| crystal | case | theory | remark | peak cross-section of the O K-edge absorption (1st of 3 peaks) [Mb] | peak cross-section of the O K-edge absorption (2nd of 3 peaks) [Mb] | peak cross-section of the O K-edge absorption (3rd of 3 peaks) [Mb] |
|---|---|---|---|---|---|---|
| amorphous mixed oxide of indium, gallium and zinc in the atomic proportions 10:1:1 | O atom (neighbours In at 2.05 Å (which has 5 O), In at 2.10 Å (5 O), In at 2.11 Å (6 O)), quenched structure 5, no defects, broadening of 1 eV, energy axis shifted so the ZnO peak matches experiment | r2SCAN with half a core hole | not checked against measurements; a learned potential made the glass | 1.07 | 0.93 | 0.83 |